compound & space group & functional & result \\
\hline
AlB2-type MgB2 & - & r²SCAN & interband ε2 at 0.5 eV 15; interband ε2 at 0.75 eV 2.2; interband ε2 at 1 eV 1.7; interband ε2 at 1.25 eV 1.8; interband ε2 at 1.5 eV 2.1; interband ε2 at 2 eV 3.0 \\
SnSbTeSe2 & P21/m, #11 & r²SCAN+rVV10 & interband ε2 at 3 eV 25; interband ε2 at 5 eV 6.7 \\
PtIrS4 & C2/m, #12 & r²SCAN+rVV10 & interband ε2 at 3 eV 13; interband ε2 at 5 eV 6.1 \\
Ru2AlAs & P4/mmm, #123 & r²SCAN & interband ε2 at 0.5 eV 27; interband ε2 at 0.75 eV 12; interband ε2 at 1 eV 8.6; interband ε2 at 1.25 eV 11; interband ε2 at 1.5 eV 15; interband ε2 at 2 eV 20 \\
NiRh2Ir & I4/mmm, #139 & r²SCAN & interband ε2 at 3 eV 16; interband ε2 at 5 eV 5.0 \\
Ca8PdGa2 & C2/m & r²SCAN & interband ε2 at 3 eV 5.8; interband ε2 at 5 eV 3.5 \\
Sm3Ga & Pm-3m, #221 & r²SCAN & interband ε2 at 3 eV 10; interband ε2 at 5 eV 7.6 \\
DyCuSb2 & P4/nmm, #129 & r²SCAN & interband ε2 at 0.5 eV 21; interband ε2 at 0.75 eV 19; interband ε2 at 1 eV 17; interband ε2 at 1.25 eV 15; interband ε2 at 1.5 eV 16; interband ε2 at 2 eV 16 \\
Ir3Ge2P2 & P21/c, #14 & r²SCAN & interband ε2 at 3 eV 15; interband ε2 at 5 eV 12 \\
AuSn2Te & R3m & r²SCAN+rVV10 & interband ε2 at 0.5 eV 82; interband ε2 at 0.75 eV 86; interband ε2 at 1 eV 65; interband ε2 at 1.25 eV 38; interband ε2 at 1.5 eV 37; interband ε2 at 2 eV 25 \\
Ca2MgCu4 & I4/mcm, #140 & r²SCAN & interband ε2 at 0.5 eV 130; interband ε2 at 0.75 eV 57; interband ε2 at 1 eV 25; interband ε2 at 1.25 eV 13; interband ε2 at 1.5 eV 9.0; interband ε2 at 2 eV 9.2 \\
YPtSn & Pnma, #62 & r²SCAN & interband ε2 at 0.5 eV 28; interband ε2 at 0.75 eV 23; interband ε2 at 1 eV 22; interband ε2 at 1.25 eV 21; interband ε2 at 1.5 eV 17; interband ε2 at 2 eV 12 \\